{"compound": "Ga5AgTe8(001) surface", "space_group": "P-42m", "method": "r²SCAN+rVV10", "specific surface energy [J/m²]": 0.33}
{"compound": "InRb3Sb2(121) surface", "space_group": "Ibam", "method": "r²SCAN+rVV10", "remark": "perhaps lowered by a distortion", "specific surface energy [J/m²]": 0.29}
{"compound": "IrAl31Bi16Sb16", "space_group": "C2", "system": "(30-1) surface", "method": "r²SCAN+rVV10", "specific surface energy [J/m²]": 0.79}
{"compound": "Cr3Ta2Si(10-12) surface", "space_group": "P6_3/mmc", "system": "spin-restricted", "method": "DFT-r2SCAN", "specific surface energy [J/m²]": 3.52}
{"compound": "Pd4La3(11-20) surface", "space_group": "R-3", "method": "DFT-r2SCAN", "specific surface energy [J/m²]": 0.98}
{"compound": "CdAs2", "space_group": "I4122", "system": "(211) surface", "method": "r²SCAN+rVV10", "remark": "may be polar", "specific surface energy [J/m²]": 0.79}
{"compound": "AlGaSb2(110) surface", "space_group": "I-42d", "method": "r²SCAN+rVV10", "specific surface energy [J/m²]": 0.72}
{"compound": "Sn6Fe6Tm(0001) surface", "space_group": "P6/mmm", "method": "DFT-r2SCAN", "specific surface energy [J/m²]": 1.00}
{"compound": "V3TiC2As2(10-11) surface", "space_group": "P3m1", "method": "DFT-r2SCAN", "specific surface energy [J/m²]": 1.88}
{"compound": "Ti3C2N", "space_group": "Immm", "system": "(103) surface", "method": "DFT-r2SCAN", "specific surface energy [J/m²]": 1.61}
{"compound": "gallium(III) selenide(11-23) surface", "space_group": "R-3m", "method": "r²SCAN+rVV10", "remark": "perhaps lowered by a distortion", "specific surface energy [J/m²]": 0.23}
{"compound": "Hf2GeP", "space_group": "P63/mmc", "system": "(10-11) surface", "method": "DFT-r2SCAN", "specific surface energy [J/m²]": 1.64}
{"compound": "SnSr2(210) surface", "space_group": "Pnma", "method": "DFT-r2SCAN", "specific surface energy [J/m²]": 0.62}
{"compound": "MoSr3O6(11-20) surface", "space_group": "R-3", "method": "DFT-r2SCAN", "remark": "may be polar", "specific surface energy [J/m²]": 1.39}
{"compound": "Zn2TiZr(001) surface", "space_group": "P4/mmm", "method": "DFT-r2SCAN", "specific surface energy [J/m²]": 2.08}
{"compound": "PdCu7P8N16(112) surface", "space_group": "I-4", "method": "DFT-r2SCAN", "remark": "may be polar", "specific surface energy [J/m²]": 1.56}
{"compound": "post-perovskite calcium iridate(130) surface", "method": "DFT-r2SCAN", "specific surface energy [J/m²]": 1.37}
{"compound": "V2GeC", "space_group": "P63/mmc", "system": "(10-12) surface", "method": "DFT-r2SCAN", "specific surface energy [J/m²]": 2.11}
{"compound": "YSi2", "space_group": "Cmcm", "system": "(130) surface", "method": "DFT-r2SCAN", "specific surface energy [J/m²]": 0.72}
{"compound": "Sn3Ru2La3(041) surface", "space_group": "Cmcm", "method": "DFT-r2SCAN", "specific surface energy [J/m²]": 0.74}
{"compound": "Al2SbAs", "space_group": "P-4m2", "system": "(112) surface", "method": "r²SCAN+rVV10", "specific surface energy [J/m²]": 0.81}
{"compound": "HfCu2Ge(11-20) surface", "space_group": "P6_3/mmc", "method": "DFT-r2SCAN", "specific surface energy [J/m²]": 1.58}
{"compound": "FeIrO4", "space_group": "I41md", "system": "(310) surface", "method": "DFT-r2SCAN", "specific surface energy [J/m²]": 1.51}
{"compound": "BeTa(111) surface", "space_group": "Cmcm", "method": "DFT-PBEsol", "specific surface energy [J/m²]": 2.97}